DFT results

| Compound | Space group | System | Functional | Remark | Result |
|---|---|---|---|---|---|
| MoSi2 | I4/mmm | cleavage through a sheet of Sn on Si sites in the (001) plane, C11b structure, 2.44 Sn per nm² or 1 per 4 primitive cells of the plane, neutral cell, cut between atomic planes 1.33 Å apart, with Si outermost on both sides | PBEsol on rescaled r2SCAN geometries | not checked against measurements | change in relaxed work of separation per Sn atom (bulk-to-surface segregation energy, negative if embrittling) -2.48 eV; relative change in relaxed W_sep vs. the pure crystal -18.5 %; relaxed cleavage energy (sum over both faces) 4.30 J/m^2 |
| cubic Rh | Fm-3m | cleavage fracture on a (111) plane decorated with Sn_Rh substitutional defects, 4.0 Sn per nm² or 1 per 4 primitive cells of the plane, neutral cell, cut between atomic planes 2.19 Å apart | RPBE on rescaled r2SCAN geometries | the same calculation in r2SCAN missed its lab check | change in relaxed work of separation per Sn atom (bulk-to-surface segregation energy, negative if embrittling) -1.12 eV; relative change in relaxed W_sep vs. the pure crystal -19.2 % |